[MS-PBEl] L12 TiPt3 (Pm-3m), Li substituting for Pt, 1 in 24: near-Fermi-level density of states (DOS, window half-width ≈ 0.4 eV) = 0.666 states/eV per atom
[AM05] As1 B1 Ba1 Ir2 (I4mm, no. 107), Ge dopant on an As site, 1 out of 5: near-Fermi-level density of states (DOS, window half-width ≈ 0.4 eV) = 0.367 states/eV per atom